{"compound": "orthorhombic intermetallic Sc2Au", "space_group": "Pnma, orthorhombic", "method": "DFT (r2SCAN)", "rigidity modulus [GPa]": 36, "E [GPa]": 95}
{"compound": "rhombohedral Ba2AgO2Cl", "space_group": "R-3m, rhombohedral", "method": "DFT (r2SCAN)", "rigidity modulus [GPa]": 14, "E [GPa]": 39}
{"compound": "Zn16AsS15", "space_group": "I-43m", "method": "DFT (r2SCAN)", "rigidity modulus [GPa]": 27, "E [GPa]": 73}
{"compound": "tetragonal Ca15FeS16 (calcium iron sulfide)", "space_group": "I4/mmm, tetragonal", "method": "DFT (r2SCAN)", "rigidity modulus [GPa]": 43, "E [GPa]": 104}